{"compound": "Cr8BeMg3F48", "space_group": "#2", "method": "r2SCAN+U+rVV10", "bulk modulus [GPa]": 27}
{"compound": "USe2Cl2", "space_group": "#12", "method": "r2SCAN+rVV10", "ρ_calc [g cm⁻³]": 5.54, "decomposition energy (negative if stable) [meV/atom]": -12, "E_coh per atom [eV/atom]": 4.41}
{"compound": "Zr12ZnCa7O32", "space_group": "#8", "method": "r2SCAN meta-GGA", "volume [Å³/atom]": 14}
{"compound": "Al4Co5Mn", "space_group": "#166", "system": "(0001) surface", "method": "r2SCAN meta-GGA", "surface energy γ [J m⁻²]": 2.5}
{"compound": "La9Al5S21", "space_group": "R3", "method": "HSE06 hybrid DFT", "ρ_calc [g cm⁻³]": 4.18, "decomposition energy (negative if stable) [meV/atom]": -12}
{"compound": "ZnMoTi2", "space_group": "#225", "method": "r2SCAN meta-GGA", "ρ_calc [g cm⁻³]": 6.89, "decomposition energy (negative if stable) [meV/atom]": 37, "E_coh per atom [eV/atom]": 4.29, "total density of states (TDOS) at E_F [per eV per atom]": 1.01}
{"compound": "Cd8Mg7GeSe8S8", "space_group": "#8", "method": "HSEsol", "calculated energy band gap [eV]": 2.2}
{"compound": "beta-Ag2CO3", "experiment": "Ag2CO3 (monoclinic, P21/m): band gap = 2.5 eV", "method": "HSE06 hybrid DFT", "calculated energy band gap [eV]": 2.3}
{"compound": "SnGa7Ba2", "space_group": "#99", "method": "r2SCAN+rVV10", "bulk modulus [GPa]": 54}
{"compound": "AlCdCuTe3", "space_group": "#122", "method": "r2SCAN+rVV10", "remark": "no self-trapped carrier was found", "self-trapping energy E_ST of a hole [eV]": 0.00}
{"compound": "GaFeMn", "space_group": "#62", "system": "(113) surface", "method": "r2SCAN meta-GGA", "electron work function [eV]": 4.3}
{"compound": "Pt3MoSi4", "space_group": "#62", "system": "(001) surface", "method": "r2SCAN meta-GGA", "surface energy γ [J m⁻²]": 1.8}